Pb4SnSe2Te3 (space group Imm2), (010) surface, 6.3 Å film | HSE06 | calculated Eg^dir: 1.430 eV
CdSn2S3 (space group No. 44), two-dimensional (2D) nanosheet, 1 layer | r2SCAN+rVV10 (remark: doubtful: it relaxed to a cell whose proportions differ from the given one's by over 8%) | calculated Eg^dir: 2.048 eV
ordered GaP0.5Sb0.5(11-20) slab (space group No. 156), 4.1 Å film | HSE12+SOC | calculated Eg^dir: 2.443 eV
LaAgF4 (space group No. 123) | r2SCAN | calculated Eg^dir: 3.274 eV
ScSbSe3 (space group No. 11), two-dimensional (2D) nanosheet, 1 layer | HISS | calculated Eg^dir: 1.948 eV
Li2SrSnSe4 (space group I-42m), (100) surface, 3.5 Å film | HISS+SOC | calculated Eg^dir: 3.260 eV
Cu2SiS3, thin (010)-oriented layer, about 11 Å thick (on the ordered crystal's own axes) | PBEsol | calculated Eg^dir: 0.358 eV
SrScCuTe3 (space group P21/m), (010) surface, 8.4 Å film | optB88-vdW | calculated Eg^dir: 1.326 eV
barium hexafluorosilicate (space group No. 166) | HSEsol+SOC | calculated Eg^dir: 9.903 eV
ordered In0.25Ga0.75Te0.25Se0.75 (space group No. 8), two-dimensional (2D) nanosheet, 2 layers | HSE06+D3 | calculated Eg^dir: 1.709 eV
lithium chloride, thin (110)-oriented layer, about 12 Å thick | r2SCAN | calculated Eg^dir: 4.850 eV
AgBi2Se3Cl (space group No. 11) | PBEsol | calculated Eg^dir: 0.990 eV
Fr4OCl2, (100) film, about 14 Å thick (on the ordered crystal's own axes), with Rb for the outermost Fr | HSE06 | calculated Eg^dir: 1.355 eV
K2TlBr3(010) slab (space group No. 71), 16.3 Å film | TASK | calculated Eg^dir: 5.517 eV
Li4ZnN2 (space group R-3m), (11-20) surface, 5.4 Å film | mBEEF | calculated Eg^dir: 1.416 eV
KNaMoO2F4(100) slab (space group No. 129), 9.0 Å film | HSE06 | calculated Eg^dir: 3.273 eV